Compound, Symmetry, Case, Method, Result
Sn₃Si₂Ge₅, R3m, -, revPBE+D3(BJ), DOS within ~0.2 eV of EF 0.060 states/eV per atom
TiSn₃S₆Se₂, Cm, -2.4% (001) biaxial strain, GGA-PBEsol, strain energy per atom 7.602 meV/atom; average of the two in-plane principal stresses (tension taken as positive) -2.141 GPa
KInClBr, P4mm, -, GW (G0W0 from PBE), calculated lowest direct bandgap 4.260 eV
HfSi7C8, P3m1, -, GGA-PBE, calculated Eg 1.1 eV